DFT results

PET-OMat-S (machine-learned potential) run on tetragonal IrCo in P4/mmm, no. 123 (remark: doubtful: the cell and its end members may not have kept one structure) finished: mixing energy relative to Ir and Co in the Fm-3m structure = 24.80 meV atom⁻¹